Calculated properties

Mn3Al10 (P63/mmc)
functional: r2SCAN
maximum atomic magnetic moment μ_max: 2.35 μ_B
saturation magnetization: 0.00 T
absolute spin polarisation at the Fermi level: 0.00 %
lowest energy among non-FM spin configurations, referenced to FM: -35 meV per magnetic atom

HfZrTi2Sb2 (I4mm)
functional: r2SCAN
remark: the magnetic order is undecided
maximum atomic magnetic moment μ_max: 0.49 μ_B
saturation magnetization: 0.00 T
absolute spin polarisation at the Fermi level: 0.00 %
lowest energy among non-FM spin configurations, referenced to FM: -4 meV per magnetic atom

LaY2Ni (Pnma)
functional: r2SCAN
maximum atomic magnetic moment μ_max: 0.09 μ_B
saturation magnetization: 0.10 T
absolute spin polarisation at the Fermi level: 44 %
lowest energy among non-FM spin configurations, referenced to FM: 12 meV per magnetic atom

Sc2Ti2N3 (No. 139)
functional: r2SCAN
maximum atomic magnetic moment μ_max: 0.28 μ_B
saturation magnetization: 0.00 T
absolute spin polarisation at the Fermi level: 0.00 %
lowest energy among non-FM spin configurations, referenced to FM: -4 meV per magnetic atom

MgCr2Te4 (No. 227)
functional: r2SCAN
maximum atomic magnetic moment μ_max: 3.19 μ_B
saturation magnetization: 0.36 T
lowest energy among non-FM spin configurations, referenced to FM: 18 meV per magnetic atom

CoInF6 (No. 148)
functional: r2SCAN
maximum atomic magnetic moment μ_max: 3.12 μ_B
saturation magnetization: 0.00 T

CoRu3 (P-6m2)
functional: r2SCAN
maximum atomic magnetic moment μ_max: 1.82 μ_B
saturation magnetization: 0.37 T
absolute spin polarisation at the Fermi level: 15 %
lowest energy among non-FM spin configurations, referenced to FM: 22 meV per magnetic atom

ZrCoBe (Pnma)
functional: r2SCAN
maximum atomic magnetic moment μ_max: 0.82 μ_B
saturation magnetization: 0.00 T
absolute spin polarisation at the Fermi level: 0.00 %
lowest energy among non-FM spin configurations, referenced to FM: -14 meV per magnetic atom